First-principles data

formula	symmetry	functional	remark	energy of mixing from YSc4GaN6 and YSc4AlN6 in the P3m1 structure [meV/atom]
ordered YSc4Al0.5Ga0.5N6	Cm, monoclinic	r2SCAN+rVV10	doubtful: it includes the strain energy of another functional's geometry	0.165